## amorphous InGaZnO₄ with a low mass density of 5.24 g cm⁻³, In atom (bonded to 7 O at 2.11 to 2.63 Å), pristine, quenched model 2
HSE06 on r2SCAN geometries results
remark: such values missed their lab check, which had only other elements; a learned potential made the glass
C_Q(¹¹⁵In): 189 MHz